- Si(100)-(2×1), with one H on each dimer atom, reaction Si-H* + MoCl5 → Si-Cl* + MoHCl4 (ligand's swap with surface hydrogen), 1.18 nm² cell: transition-state theory on HSE06-D3(BJ)//r²SCAN+rVV10 with a CCSD(T) cluster correction (remark: not checked against measurements) log10 of the rate constant of crossing the barrier in s⁻¹ (from the adsorbed state, 300 °C) 5.3, log10 of the rate constant of crossing the barrier in s⁻¹ (from the adsorbed state, 400 °C) 6.3
- low-cristobalite SiO2(101) carrying 4.9 single silanol (≡Si–OH) sites per nm², etch step (*O)3Si(NH2) + HF(g) + H2O(g) → (*O)3SiF + H2O(g) + NH3(g) (HF replacing NH2, with H2O as the proton's relay), 1.63 nm² slab model: transition-state theory on rev-vdW-DF2//r²SCAN+rVV10 (remark: r2SCAN+rVV10 missed its lab check on barriers; the products lie above the transition state) log10 of the rate constant of crossing the barrier in s⁻¹ (from the adsorbed state, 25 °C) 3.5, log10 of the rate constant of crossing the barrier in s⁻¹ (from the adsorbed state, 250 °C) 6.8, log10 of the rate constant of crossing the barrier in s⁻¹ (from the adsorbed state, 600 °C) 8.5
- rebonded SB-stepped Si(001)-2×1 surface (otherwise bare), reaction CH3* + H* → CH4(g) (recombinative desorption) at two neighbouring rebonded atoms at a step's foot (Si-CH3 and Ge-H), lateral cell area of 4.73 nm²: transition-state theory on HSE06-D3(BJ)//r²SCAN+rVV10 (remark: r2SCAN+rVV10 missed its lab check on barriers; its electronic state is in doubt; the steps were kept buckled, though a level form with spins is lower in some methods) log10 of the rate constant of crossing the barrier in s⁻¹ (400 °C) -5.9, log10 of the rate constant of crossing the barrier in s⁻¹ (600 °C) -1.5, log10 of the rate constant of crossing the barrier in s⁻¹ (800 °C) 1.3, log10 of the rate constant of crossing the barrier in s⁻¹ (1000 °C) 3.2